ordered Si0.75Ge0.25O2 (space group P3, #143) by r2SCANh => calculated band gap 6.0 eV
Mg3Zn4CdS8 (space group Pm) by HSE06 hybrid DFT => calculated band gap 3.5 eV
Ti2SiTe6 (space group C2/m, #12) by revPBE => calculated band gap 0.0 eV
Ga2O3, (100) film, about 12 Å thick, with Al for the outermost Ga by DFT (PBE) => calculated band gap 2.4 eV